## Be-substituted ZnO (P63mc, Zn-site dopant fraction 2.78%, dopant concentration 1.2×10²¹ cm⁻³), periodic dopants in charge state q = 0, undoped lattice parameters from r2SCAN, w/o SOC
r2SCAN results
remark: the same calculation in HSE06 missed its lab check
calculated change in the band gap on doping (between the host-like band edges): 0.057 eV